Calculations on AgF₁₂K₆ (R3̄, No. 148) with hybrid DFT (HSE06) yield a calculated smallest direct band-gap energy Eg,dir of 2.34 eV.
Calculations on K₂PdSeTe (Imm2, No. 44) with hybrid DFT (HSE06) yield a calculated smallest direct band-gap energy Eg,dir of 2.12 eV, a calculated band-gap energy (incl. SOC) of 1.12 eV and a calculated smallest same-k valence-to-conduction gap with SOC of 2.02 eV.
With r²SCAN+rVV10, we obtain for AsBi₂La₆Se₃ (C2/m, No. 12) a density of states at the Fermi level of 0.41 per eV per atom.
With r²SCAN shifted to the HSE06 gap, we obtain for O₈PbRb₂Se₂ (R3̄m, No. 166) a refractive index for 589 nm light polarised normal to the c axis of 1.81 and a real part of the refractive index for E ∥ c at 589 nm of 1.82.
Calculations on BaCu2BiSb (P4/nmm) with r²SCAN+rVV10 yield a Ba 5d PDOS at EF (states/eV/Ba atom) of 0.20, a Cu 3d PDOS at EF (states/eV/Cu atom) of 0.14, a Bi 6s PDOS at EF (states/eV/Bi atom) of 0.040, a Bi 6p PDOS at EF (states/eV/Bi atom) of 0.46, a Sb 5s PDOS at EF (states/eV/Sb atom) of 0.015 and a Sb 5p PDOS at EF (states/eV/Sb atom) of 0.46.
Calculations on HfIn₃NiRh₂Zr₂ (Amm2, No. 38) with DFT (r2SCAN) yield an electron occupation of the 5d subshell per hafnium atom of 2.9, a normalized first moment of the occupied Hf 5d projected density of states about EF of -2.40 eV, an electron occupation of the 4d subshell per zirconium atom of 2.9, a normalized first moment of the occupied Zr 4d projected density of states about EF of -2.23 eV, an electron occupation of the 3d subshell per nickel atom of 8.9 and a normalized first moment of the occupied Ni 3d projected density of states about EF of -1.75 eV.
With r²SCAN+rVV10 shifted to the HSE06 gap, we obtain for K3NaSn3Se8 (P4/nbm) a long-wavelength limit of the optical refractive index n∞ of 2.37, a high-frequency relative permittivity of 5.63, a refractive index at 589 nm of 2.61, a Δn (long-wavelength limit) of 0.202, an optical anisotropy Δn (589 nm) of 0.259 and a direct absorption edge (α = 1 μm⁻¹) of 2.50 eV.
With DFT (r2SCAN), we obtain for CaZnSn (P63mc) a Ca 3d PDOS at EF (states/eV/Ca atom) of 0.10, a Zn 3d PDOS at EF (states/eV/Zn atom) of 0.003, a Sn 5s PDOS at EF (states/eV/Sn atom) of 0.004 and a Sn 5p PDOS at EF (states/eV/Sn atom) of 0.082.
Calculations on CaRhBi3 (Amm2) with r²SCAN+rVV10 yield an imaginary part of the interband dielectric function at 3 eV of 13 and an imaginary part of the interband dielectric function at 5 eV of 6.3.
With DFT (r2SCAN), we obtain for Al₅GaRu₆ (Immm, No. 71) a single-crystal elastic constant C11 of 388 GPa, a single-crystal elastic constant C12 of 163 GPa, a single-crystal elastic constant C13 of 117 GPa, a single-crystal elastic constant C22 of 343 GPa, a single-crystal elastic constant C23 of 163 GPa and a single-crystal elastic constant C33 of 389 GPa.
Calculations on As₂SbSr₄ (I4̄2d, No. 122) with r²SCAN+rVV10 yield a shear modulus G of 18.8 GPa, a tensile modulus of 48.5 GPa, a negative ratio of transverse to axial strain of 0.29, a calculated density of 4.67 g/cc, a B of 39.0 GPa and a universal anisotropy of 0.99.
Calculations on IrPS (P21/c) with DFT (r2SCAN) yield a calculated smallest direct band-gap energy Eg,dir of 1.92 eV and a calculated band-gap energy (incl. SOC) of 1.60 eV.